Computed values

r2SCAN meta-GGA run on Os5Ti3Ge2(110) slab (#87) finished: surface energy = 2.75 J/m²